Task: estimate the DFT (PBEsol) result for a (010)-oriented CuAl surface (No. 11) (8.0 Å thick).
Answer: E$_{vac}$ − E$_F$ 4.65 eV